DFT results

Q: What does HSE12s give for V3S2 [I4/mmm]?
A: The theoretical band gap is 0.00 eV.

Task: estimate the optB88-vdW result for BaTiF6 [R-3m].
Answer: volume 14.7 Å³ per atom

Task: estimate the B3PW91 result for rhombohedral CdAlAsSe [R3m, no. 160] (-2% (0001) biaxial strain).
Answer: theoretical smallest direct gap 2.255 eV

Q: What does HSE06 give for L21 Co2MnGa (uniaxial strain ε = +3% along [111]) (remark: doubtful)?
A: The energy relative to the unstrained cell is 8.485 meV/atom and the uniaxial stress, positive in tension is 6.174 GPa.

Task: estimate the HSE06 result for triclinic MgCdSn2P2As2 [P1, no. 1] (uniaxial strain ε = -1.5% along [100]).
Answer: longest distance from Cd to its first shell of neighbours 2.666 Å and mean transverse strain 0.544 %

Task: estimate the r²SCAN result for tetragonal Au4Ag [I4/mmm, no. 139].
Answer: resistivity from phonons at 300 K (in the basal plane) 2.904 μΩ cm, resistivity from phonons at 300 K (along c) 3.956 μΩ cm, electron-phonon coupling constant λ 0.212 and electrons' mean free path at 300 K 29.33 nm

Task: estimate the HSE06 result for rhombohedral KIrS2 [R3m, no. 160] (uniaxial strain ε = +1.5% along [0001]).
Answer: volume 20.3 Å³ per atom

Q: What does SevenNet-l3i5 (machine-learned potential) give for orthorhombic ZnLi2SiS4 [Pmn2_1, no. 31]?
A: The lowest optical phonon at the zone centre (negative if imaginary) is 70.79 cm⁻¹.

Q: What does r²SCAN give for Fe5Pt [Cmmm]?
A: The net magnetic moment is 2.45 μB per atom.

Q: What does r²SCAN give for monoclinic GaAlTe3 [Cc, no. 9]?
A: The volume is 32.5 Å³ per atom.

Task: estimate the r²SCAN result for tetragonal Ba2PtH4 [I4/mmm, no. 139].
Answer: lowest optical phonon at the zone centre (negative if imaginary) 60.85 cm⁻¹

Q: What does HISS give for rhombohedral In3B2NP4 [R3m, no. 160]?
A: The volume is 17.3 Å³ per atom.